## ZrTi2Mn9 (C2/m)
r2SCAN results
V/N: 14.8 Å³ per atom

## monoclinic Hf1 O6 V2 (No. 12)
r2SCAN+U results
antiferromagnetic-to-paramagnetic transition temperature: 16 K
mean-field estimate of the ordering temperature: 64 K
Curie–Weiss temperature: 58 K
width of the magnon spectrum: 77 meV
speed of the fastest magnons: 1.8 km s⁻¹
slowest magnon speed: 0.62 km s⁻¹

## triclinic C13H13ClCuN2O3 (No. 2)
HSE06 results
calculated Eg: 3.20 eV

## kappa-phase Hf9Mo4As
r2SCAN results
DOS at EF: 0.53 per eV per atom

## C18H18OSi (P21)
r2SCAN+rVV10 results
shortest H–C bond length: 1.08 Å
shortest C–O bond length: 1.36 Å
C–C nearest-neighbor distance: 1.37 Å
shortest H–Si bond length: 1.49 Å

## orthorhombic Al2 Ca1 Ge2 Sr2 (No. 71)
r2SCAN results
principal component of the electric field gradient at the germanium site: 1.94 ×10²¹ V/m²
EFG asymmetry (Ge): 0.79
absolute value of the nuclear quadrupole coupling constant of germanium: 9.20 MHz
max. NQR freq. (Ge): 1.45 MHz

## tetragonal Ca1 In9 Sc2 (No. 123)
r2SCAN results
elastic tensor component C11: 86.4 GPa
elastic tensor component C12: 41.6 GPa
elastic tensor component C13: 38.1 GPa
elastic tensor component C33: 84.5 GPa
elastic tensor component C44: 25.8 GPa
elastic tensor component C66: 26.8 GPa

## orthorhombic Al1 Rh1 Sc1 (No. 74)
r2SCAN results
remark: metallic, and in good metals electrons carry most of the heat
Pugh's ratio B/G: 2.11
longitudinal speed of sound: 6.25 km s⁻¹
transverse acoustic velocity: 3.37 km s⁻¹
average sound speed v_avg: 3.76 km s⁻¹
TD: 439 K
minimum lattice thermal conductivity κ_min: 1.1 W m⁻¹ K⁻¹

## trigonal In2 Mg3 S6 (No. 156)
r2SCAN+rVV10 results
elastic tensor component C11: 81.7 GPa
elastic tensor component C12: 53.3 GPa
elastic tensor component C13: 58.1 GPa
elastic tensor component C33: 80.4 GPa
elastic tensor component C44: 17.8 GPa
elastic tensor component C14: 1.4 GPa

## tetragonal Cu9 Ga2 Ge1 (No. 123)
r2SCAN results
remark: metallic, and in good metals electrons carry most of the heat
Pugh's ratio B/G: 2.78
longitudinal speed of sound: 4.94 km s⁻¹
transverse acoustic velocity: 2.44 km s⁻¹
average sound speed v_avg: 2.74 km s⁻¹
TD: 354 K
minimum lattice thermal conductivity κ_min: 1.0 W m⁻¹ K⁻¹

## hexagonal Cu1 Ga1 Hf1 (No. 194)
r2SCAN results
real part of the dielectric function at 633 nm: -0.34
ε″(633 nm): 16

## LiBiI4 (P2/m)
HSE06 results
calculated Eg: 2.43 eV